Relaxed structures from a DFT study of P on C's site at the C core of the 90° Shockley partial in SiC (F-43m)

They can include metastable forms and reference structures, such as a clean host or a free molecule. Learned potentials proposed many of the starting structures, and made any amorphous part.

The defect in the dipole's cell (C287PSi288, net moment 0.9 μB), relaxed in r2SCAN:
576
Lattice="15.0888 -15.1411 0.0158 16.9147 15.1411 -0.0209 0 0 12.3218" pbc="T T T"
Si 17.46 -12.284 0.012
C 12.054 -10.415 0.011
Si 13.838 -9.776 0.01
C 8.442 -7.876 0.017
C 13.821 -7.884 0.007
Si 15.606 -7.254 0.007
C 15.64 -5.366 0.006
C 20.927 -5.378 0.005
Si 22.7 -4.788 0.022
Si 6.602 -4.692 0.011
Si 17.423 -4.735 0.005
C 22.758 -2.889 0.019
C 27.855 -2.921 0.013
C 6.525 -2.801 0.006
C 12.192 -2.825 0.001
C 17.527 -2.847 0.003
Si 2.878 -2.194 0.011
Si 14.029 -2.2 0.003
C 2.619 -0.307 0.033
C 14.288 -0.316 0.004
Si 0.818 0.322 0.005
Si 6.052 0.362 0.017
C 16.277 2.211 -0.002
C 27.267 2.152 0.01
Si 18.075 2.845 -0.004
Si 29.052 2.833 -0.004
Si 12.825 2.894 0
C 18.154 4.736 0
C 23.544 4.698 0.032
C 12.869 4.761 0.005
Si 25.351 5.344 0.007
Si 14.631 5.374 0.002
Si 19.947 5.36 0.004
C 9.341 7.239 -0.003
C 14.638 7.253 0.005
C 19.967 7.257 0.001
Si 11.108 7.839 0.022
Si 16.403 7.886 -0.001
Si 21.756 7.894 0.006
C 16.366 9.774 -0.005
C 21.732 9.794 -0.004
Si 12.835 10.347 0.008
Si 18.131 10.409 -0.008
C 18.033 12.299 -0.015
Si 14.485 12.9 -0.013
Si 10.913 0.497 0.139
Si 23.529 2.784 0.079
C 11.09 9.702 0.053
Si 24.536 -2.316 0.17
C 25.126 -0.484 0.698
Si 8.815 0.503 1.166
C 9.409 -2.732 1.449
C 26.641 -0.499 1.355
C 13.056 -12.936 1.549
C 14.739 -10.406 1.549
C 20.031 -10.366 1.531
Si 16.507 -9.77 1.548
C 11.129 -7.885 1.547
C 16.49 -7.885 1.546
C 21.776 -7.881 1.538
Si 12.929 -7.252 1.549
Si 23.546 -7.295 1.549
Si 18.259 -7.249 1.544
C 12.964 -5.354 1.548
C 18.289 -5.368 1.543
C 7.55 -5.293 1.548
Si 20.061 -4.752 1.546
Si 9.368 -4.659 1.509
Si 14.768 -4.73 1.547
C 20.146 -2.868 1.538
C 14.873 -2.839 1.549
Si 11.337 -2.152 1.527
Si 16.684 -2.204 1.543
C 22.17 -0.378 1.489
C 16.92 -0.318 1.532
Si 18.731 0.315 1.509
Si 30.197 0.312 1.523
C 3.261 2.229 1.534
C 13.648 2.217 1.541
C 18.954 2.204 1.531
C 8.449 2.318 1.466
Si 15.425 2.848 1.541
Si 20.782 2.816 1.538
Si 4.984 2.905 1.517
Si 10.201 2.943 1.525
C 15.497 4.736 1.542
C 20.844 4.718 1.544
C 26.243 4.671 1.539
C 10.221 4.793 1.538
Si 6.697 5.402 1.508
Si 11.992 5.374 1.545
Si 17.275 5.369 1.54
C 17.292 7.261 1.54
C 22.665 7.262 1.55
Si 13.752 7.867 1.547
Si 19.072 7.894 1.54
C 13.719 9.745 1.55
C 19.042 9.79 1.535
Si 15.469 10.391 1.538
Si 20.822 10.434 1.535
C 15.379 12.277 1.527
Si 17.118 12.929 1.526
C 16.901 14.821 1.523
Si 14.819 -12.293 1.552
Si 11.133 -9.799 1.553
Si 7.544 -7.224 1.559
C 23.544 -5.443 1.557
Si 25.294 -4.843 1.624
C 3.826 -2.81 1.555
Si 21.917 -2.27 1.553
Si 26.984 -2.34 1.567
Si 5.612 -2.142 1.568
C 5.338 -0.255 1.614
C 11.755 -0.3 1.59
Si 3.484 0.344 1.565
Si 13.498 0.326 1.56
Si 26.27 2.738 1.561
Si 22.648 5.344 1.57
C 11.993 7.237 1.557
C 25.271 -2.994 1.711
C 24.376 2.119 1.659
Si 23.91 0.247 1.897
C 9.091 -0.277 2.893
Si 8.601 -2.104 3.022
C 29.297 -0.337 3.018
Si 21.327 0.274 3.021
Si 27.434 0.268 2.976
Si 7.579 2.947 3.015
C 7.58 4.802 3.042
C 15.717 -12.926 3.091
Si 17.467 -12.284 3.093
C 12.052 -10.42 3.089
C 17.396 -10.402 3.087
Si 13.836 -9.779 3.088
Si 19.15 -9.759 3.081
C 8.441 -7.879 3.096
C 13.823 -7.887 3.086
C 19.131 -7.887 3.083
Si 15.606 -7.255 3.085
Si 20.893 -7.273 3.08
Si 10.237 -7.226 3.084
C 15.643 -5.367 3.085
C 20.902 -5.415 3.084
C 10.256 -5.302 3.071
Si 22.666 -4.846 3.09
Si 12.08 -4.704 3.087
Si 17.427 -4.734 3.083
Si 6.653 -4.633 3.094
C 22.675 -3.018 3.086
C 27.86 -2.912 3.108
C 12.162 -2.807 3.097
C 17.531 -2.848 3.08
C 6.646 -2.667 3.092
Si 2.872 -2.196 3.09
Si 14.02 -2.192 3.092
Si 19.316 -2.222 3.077
C 2.629 -0.306 3.089
C 14.29 -0.311 3.113
C 19.539 -0.333 3.056
Si 0.832 0.324 3.075
Si 10.865 0.345 3.091
Si 16.092 0.323 3.089
C 11.015 2.236 3.06
C 16.283 2.212 3.079
C 21.654 2.162 3.096
C 27.248 2.166 3.067
C 5.823 2.352 3.069
Si 12.791 2.85 3.076
Si 18.08 2.845 3.074
Si 29.038 2.825 3.063
C 12.849 4.731 3.083
C 18.158 4.739 3.079
C 23.543 4.693 3.127
Si 25.35 5.337 3.086
Si 9.344 5.396 3.073
Si 14.621 5.359 3.082
Si 19.953 5.365 3.082
C 14.632 7.242 3.085
C 9.339 7.252 3.081
C 19.977 7.27 3.079
Si 11.11 7.841 3.1
Si 16.399 7.881 3.081
Si 21.769 7.914 3.084
C 11.095 9.696 3.126
C 16.364 9.769 3.077
C 21.762 9.835 3.075
Si 12.834 10.35 3.096
Si 18.128 10.407 3.074
C 18.03 12.296 3.066
Si 14.477 12.913 3.06
Si 6.016 0.502 3.216
Si 23.524 2.774 3.184
Si 24.355 -2.349 3.262
C 23.837 -0.511 3.732
Si 8.108 0.51 4.251
C 22.298 -0.5 4.406
C 26.748 -0.381 4.546
C 8.438 2.32 4.55
C 13.041 -12.938 4.624
Si 14.812 -12.298 4.629
C 14.735 -10.409 4.629
C 20.03 -10.363 4.631
Si 11.151 -9.775 4.629
Si 16.504 -9.772 4.628
C 11.139 -7.871 4.623
C 16.487 -7.887 4.626
C 21.777 -7.88 4.621
Si 18.256 -7.254 4.623
Si 23.546 -7.287 4.636
Si 7.543 -7.224 4.636
Si 12.935 -7.246 4.625
C 12.97 -5.353 4.622
C 18.284 -5.375 4.624
C 23.545 -5.429 4.642
C 7.549 -5.297 4.632
Si 20.055 -4.766 4.622
Si 9.365 -4.661 4.623
Si 14.772 -4.729 4.624
C 20.131 -2.891 4.62
C 3.809 -2.829 4.625
C 14.882 -2.843 4.624
C 9.402 -2.734 4.62
Si 21.898 -2.328 4.607
Si 26.967 -2.276 4.63
Si 16.691 -2.204 4.62
Si 5.578 -2.143 4.629
C 16.932 -0.318 4.621
Si 3.423 0.336 4.648
Si 13.432 0.337 4.647
Si 18.728 0.319 4.6
Si 30.165 0.31 4.576
C 3.255 2.23 4.623
C 13.636 2.22 4.621
C 18.945 2.209 4.616
Si 15.421 2.846 4.618
Si 20.765 2.829 4.617
Si 26.342 2.817 4.635
Si 4.98 2.91 4.621
Si 10.195 2.898 4.598
C 15.494 4.735 4.622
C 20.838 4.728 4.625
C 26.279 4.717 4.621
C 10.217 4.765 4.608
Si 6.699 5.399 4.593
Si 11.987 5.363 4.624
Si 17.274 5.366 4.619
Si 22.641 5.359 4.642
C 11.991 7.229 4.634
C 17.291 7.257 4.62
C 22.662 7.27 4.627
Si 13.752 7.861 4.626
Si 19.07 7.889 4.62
C 13.722 9.736 4.627
C 19.039 9.783 4.614
Si 15.468 10.393 4.616
Si 20.817 10.425 4.614
C 15.376 12.284 4.604
Si 17.117 12.931 4.604
C 16.896 14.824 4.588
Si 25.303 -4.833 4.677
C 25.282 -2.977 4.73
Si 11.294 -2.154 4.652
C 5.165 -0.281 4.683
C 11.572 -0.27 4.695
C 24.558 2.15 4.732
Si 25.003 0.265 4.923
C 7.826 -0.283 5.961
Si 21.483 0.268 6.034
Si 19.325 -2.219 6.15
Si 8.322 -2.137 6.094
C 19.62 -0.335 6.1
C 29.364 -0.34 6.129
Si 16.083 0.323 6.149
Si 27.573 0.265 6.084
C 21.686 2.167 6.132
C 5.874 2.257 6.145
Si 7.589 2.932 6.102
C 7.579 4.789 6.128
Si 9.345 5.382 6.147
C 18.033 12.299 6.148
Si 14.478 12.906 6.143
C 15.71 -12.927 6.172
Si 17.46 -12.284 6.173
C 12.054 -10.413 6.171
C 17.394 -10.397 6.169
Si 13.838 -9.775 6.17
Si 19.147 -9.742 6.163
C 8.443 -7.874 6.176
C 13.822 -7.883 6.168
C 19.135 -7.869 6.164
Si 15.606 -7.253 6.167
Si 20.903 -7.256 6.161
Si 10.242 -7.235 6.164
C 15.642 -5.365 6.166
C 20.925 -5.381 6.166
C 10.271 -5.326 6.151
Si 22.696 -4.792 6.179
Si 6.602 -4.691 6.172
Si 12.09 -4.714 6.162
Si 17.426 -4.733 6.164
C 22.752 -2.902 6.18
C 27.851 -2.921 6.165
C 6.526 -2.801 6.167
C 12.193 -2.825 6.161
C 17.533 -2.845 6.162
Si 2.878 -2.194 6.173
Si 14.029 -2.199 6.163
C 2.618 -0.307 6.195
C 14.288 -0.316 6.163
Si 0.816 0.322 6.168
Si 6.053 0.362 6.178
C 16.277 2.212 6.159
C 27.269 2.16 6.165
C 11.071 2.344 6.154
Si 18.075 2.846 6.154
Si 23.533 2.798 6.195
Si 29.048 2.834 6.154
Si 12.825 2.894 6.161
C 18.154 4.737 6.161
C 23.546 4.706 6.179
C 12.868 4.761 6.166
Si 25.352 5.346 6.161
Si 14.631 5.374 6.164
Si 19.948 5.36 6.164
C 9.34 7.238 6.156
C 14.638 7.253 6.167
C 19.968 7.258 6.163
Si 11.108 7.837 6.173
Si 16.403 7.886 6.161
Si 21.756 7.895 6.167
C 11.089 9.699 6.194
C 16.366 9.774 6.158
C 21.732 9.794 6.158
Si 12.833 10.347 6.163
Si 18.131 10.41 6.155
Si 24.52 -2.333 6.311
Si 10.913 0.497 6.3
C 25.067 -0.51 6.727
Si 8.815 0.503 7.327
C 26.587 -0.498 7.477
C 9.409 -2.732 7.61
C 22.154 -0.371 7.644
C 8.448 2.318 7.627
C 13.052 -12.935 7.708
Si 14.816 -12.293 7.712
C 14.738 -10.406 7.71
C 20.03 -10.368 7.692
Si 11.135 -9.795 7.711
Si 16.506 -9.77 7.709
C 11.13 -7.883 7.708
C 16.489 -7.885 7.707
C 21.773 -7.885 7.698
Si 12.93 -7.25 7.709
Si 18.258 -7.251 7.704
Si 23.544 -7.304 7.709
Si 7.545 -7.224 7.719
C 23.541 -5.453 7.717
C 12.964 -5.353 7.708
C 18.288 -5.369 7.704
C 7.55 -5.294 7.708
Si 20.059 -4.755 7.705
Si 9.368 -4.658 7.67
Si 14.768 -4.729 7.706
C 20.144 -2.867 7.7
C 3.826 -2.811 7.717
C 14.874 -2.839 7.708
Si 21.914 -2.277 7.702
Si 26.976 -2.335 7.709
Si 11.337 -2.152 7.687
Si 16.685 -2.205 7.699
Si 5.612 -2.143 7.73
C 16.922 -0.318 7.684
Si 3.484 0.344 7.726
Si 13.499 0.326 7.72
Si 18.733 0.315 7.65
Si 30.177 0.313 7.674
C 3.261 2.229 7.695
C 13.648 2.218 7.702
C 18.958 2.203 7.688
Si 15.425 2.848 7.701
Si 20.786 2.815 7.688
Si 26.278 2.751 7.702
Si 4.983 2.903 7.678
Si 10.201 2.943 7.686
C 15.497 4.736 7.703
C 20.847 4.716 7.703
C 26.246 4.678 7.697
C 10.22 4.793 7.699
Si 22.652 5.34 7.725
Si 6.696 5.398 7.668
Si 11.991 5.374 7.705
Si 17.275 5.368 7.701
C 11.991 7.238 7.715
C 17.292 7.26 7.702
C 22.668 7.259 7.71
Si 13.75 7.868 7.707
Si 19.072 7.893 7.701
C 13.716 9.748 7.709
C 19.043 9.789 7.697
Si 15.466 10.393 7.697
Si 20.823 10.434 7.696
C 15.373 12.28 7.686
Si 17.113 12.93 7.685
C 16.889 14.821 7.681
Si 25.301 -4.878 7.765
C 25.283 -3.036 7.832
C 5.338 -0.256 7.775
C 11.755 -0.3 7.751
Si 23.903 0.341 7.831
C 24.381 2.163 7.778
C 9.092 -0.277 9.055
Si 27.404 0.272 9.135
C 12.051 -10.419 9.25
C 17.394 -10.404 9.248
Si 13.836 -9.779 9.248
Si 19.148 -9.762 9.242
C 13.822 -7.887 9.247
C 19.127 -7.891 9.244
Si 15.605 -7.256 9.246
Si 20.889 -7.282 9.241
Si 10.238 -7.224 9.245
C 15.641 -5.368 9.245
C 20.892 -5.424 9.246
C 10.257 -5.301 9.232
Si 12.08 -4.703 9.248
Si 17.423 -4.736 9.243
C 22.66 -3.036 9.248
C 17.525 -2.85 9.24
Si 2.87 -2.197 9.25
Si 19.306 -2.226 9.234
Si 8.602 -2.104 9.183
C 2.626 -0.306 9.248
C 19.511 -0.334 9.208
C 29.279 -0.336 9.175
Si 0.828 0.323 9.231
Si 16.095 0.322 9.246
Si 21.272 0.29 9.158
C 11.015 2.236 9.221
C 16.285 2.211 9.239
C 27.237 2.171 9.224
C 5.822 2.351 9.23
Si 18.082 2.843 9.233
Si 29.036 2.824 9.221
Si 7.579 2.945 9.176
Si 12.791 2.85 9.237
C 12.848 4.733 9.244
C 18.16 4.737 9.239
C 7.579 4.8 9.203
Si 25.355 5.341 9.245
Si 9.343 5.394 9.234
Si 14.62 5.36 9.243
Si 19.955 5.363 9.243
C 9.338 7.249 9.243
C 14.631 7.243 9.245
C 19.978 7.268 9.24
Si 16.398 7.881 9.241
Si 21.771 7.91 9.245
C 16.362 9.77 9.237
C 21.763 9.832 9.236
Si 18.127 10.407 9.234
C 18.028 12.296 9.226
Si 14.47 12.916 9.217
C 15.715 -12.927 9.251
Si 17.466 -12.286 9.254
C 8.442 -7.878 9.256
Si 22.654 -4.871 9.251
Si 6.654 -4.634 9.255
C 27.849 -2.902 9.263
C 12.162 -2.806 9.257
C 6.646 -2.668 9.253
Si 14.02 -2.193 9.251
C 14.292 -0.311 9.273
Si 10.866 0.345 9.252
C 21.654 2.16 9.256
Si 23.529 2.773 9.339
C 23.548 4.688 9.289
Si 11.11 7.835 9.262
C 11.094 9.69 9.286
Si 12.83 10.352 9.254
Si 24.399 -2.531 9.377
Si 6.016 0.501 9.377
P 23.806 -0.453 9.948
Si 8.108 0.509 10.412
C 22.119 -0.5 10.623
C 26.776 -0.377 10.744
Si 30.166 0.309 10.731
C 8.438 2.32 10.711
C 16.896 14.824 10.745
C 13.038 -12.94 10.784
Si 14.811 -12.299 10.79
C 14.734 -10.411 10.79
C 20.029 -10.364 10.792
Si 11.157 -9.768 10.791
Si 16.503 -9.774 10.789
C 11.142 -7.867 10.785
C 16.485 -7.89 10.788
C 21.776 -7.882 10.782
Si 18.253 -7.257 10.784
Si 23.546 -7.292 10.799
Si 7.544 -7.226 10.798
Si 12.936 -7.244 10.786
C 12.97 -5.352 10.783
C 18.277 -5.38 10.786
C 23.545 -5.433 10.805
C 7.55 -5.298 10.794
Si 20.045 -4.776 10.785
Si 9.365 -4.661 10.784
Si 14.771 -4.73 10.786
C 20.111 -2.903 10.783
C 3.809 -2.83 10.784
C 14.88 -2.844 10.785
C 9.402 -2.734 10.781
Si 21.868 -2.36 10.782
Si 26.974 -2.279 10.801
Si 11.295 -2.154 10.813
Si 16.687 -2.205 10.782
Si 5.578 -2.144 10.789
C 5.164 -0.282 10.843
C 16.927 -0.32 10.782
Si 3.422 0.336 10.808
Si 13.434 0.337 10.808
Si 18.717 0.318 10.767
C 3.254 2.229 10.783
C 13.637 2.219 10.782
C 18.946 2.207 10.777
Si 15.423 2.845 10.778
Si 20.765 2.828 10.783
Si 26.359 2.846 10.798
Si 4.979 2.909 10.781
Si 10.196 2.898 10.76
C 15.495 4.734 10.782
C 20.84 4.725 10.787
C 26.287 4.733 10.783
C 10.216 4.765 10.77
Si 6.698 5.398 10.755
Si 11.986 5.363 10.787
Si 17.275 5.365 10.78
Si 22.643 5.35 10.809
C 11.989 7.231 10.799
C 17.291 7.257 10.78
C 22.664 7.264 10.79
Si 13.75 7.862 10.787
Si 19.07 7.888 10.78
C 13.718 9.74 10.788
C 19.038 9.782 10.774
Si 15.466 10.393 10.776
Si 20.817 10.424 10.774
C 15.373 12.284 10.763
Si 17.116 12.931 10.763
Si 25.312 -4.857 10.854
C 25.298 -3.001 10.906
C 11.573 -0.27 10.856
C 24.58 2.195 10.928
Si 25.158 0.395 11.34
C 7.825 -0.283 12.122
C 15.71 -12.927 12.332
C 17.395 -10.398 12.33
Si 19.148 -9.742 12.324
C 19.136 -7.869 12.325
Si 20.905 -7.255 12.323
Si 10.241 -7.235 12.326
C 10.271 -5.326 12.312
Si 12.09 -4.714 12.324
Si 19.315 -2.221 12.32
Si 8.322 -2.137 12.255
C 19.593 -0.335 12.28
C 29.398 -0.346 12.297
Si 16.083 0.322 12.315
Si 21.428 0.275 12.255
Si 27.631 0.255 12.276
C 21.678 2.164 12.301
C 5.874 2.257 12.306
C 11.072 2.343 12.315
Si 7.589 2.933 12.264
C 7.579 4.789 12.289
Si 9.345 5.383 12.309
